Calculated properties

Crystal; Functional; Remark; Metal gate effective work function [eV]
Mo₃Ti in contact with HfO₂; r2SCAN meta-GGA; "a learned potential made the glass; this method failed a lab check: effective work function on HfO₂"; 3.79